Computed values

1. orthorhombic Ta$_{2}$Ni$_{2}$GeSi (0 1 0) (Pmc2$_{1}$), 14.1 Å thick film: HSE06 work function φ 4.31 eV
2. tetragonal BaAuNiSn$_{2}$ (1 0 0) (P4/nmm), 4.7 Å thick film: HISS+SOC work function φ 2.96 eV
3. orthorhombic Pd$_{8}$CuSi$_{2}$ (0 0 1) (Immm), 5.7 Å thick film: r²SCAN work function φ 5.16 eV
4. tetragonal UBiTe (1 0 0) (P4/nmm), 6.5 Å thick film: PBEsol+D4 work function φ 3.97 eV
5. TiNb2Ru3 (P-3m1), (10-10) surface, 11.4 Å film: r²SCAN work function φ 3.88 eV
6. tetragonal Rh$_{3}$Si (1 0 1) (I4/mcm), 4.3 Å thick film: r²SCAN work function φ 4.91 eV
7. NiCuAl$_{3}$, (11-20)-oriented slab, approx. thickness 8 Å, Co instead of the outermost Al: HSE06 (remark: doubtful: the result may owe much to the strain of another method's geometry) work function φ 4.18 eV
8. NiAu2, (001) film, about 13 Å thick, with Ag for the outermost Au: HSE06 (remark: doubtful) work function φ 4.03 eV
9. Ca3Cu4Ga4 (I-43m), (001) surface, 11.1 Å film: r²SCAN+D4 work function φ 4.28 eV
10. orthorhombic PdAu$_{2}$Al$_{6}$ (0 0 1) (Immm), 19.0 Å thick film: HSEsol+SOC work function φ 4.64 eV
11. orthorhombic MnAlGe (1 0 0) (Pnma), 9.3 Å thick film: PBEsol (remark: doubtful) work function φ 4.40 eV
12. hexagonal Zr$_{2}$NiZn$_{3}$ (10-10) (P6$_{3}$/mmc), 13.2 Å thick film: PBEsol work function φ 3.76 eV